When trimethylgallium adsorbed on a full inhibitor layer of butanethiol (bound by BuSH + OH* → C4H9S* + H2O; 3.3 per nm²), less one molecule per cell, on amorphous HfO₂ with 6.7 OH/nm² (1.19 nm² cell, gas at 10 Pa) is calculated with transition-state theory on ωB97M-V//r²SCAN+rVV10 (remark: not checked against measurements; one patch of a glass that a learned potential made; with estimated vibrations), the log10(θ) at adsorption-desorption equilibrium for the intact molecule, 250 °C, reactions ignored is -4.9.